First-principles data

Compound, Symmetry, System, Method, "Nearest-neighbour Ag–Se distance, charge state +1 [Å]"
rock-salt PbSe, "Fm-3m, no. 225", Ag_i center, DD-RSH-CAM, 2.70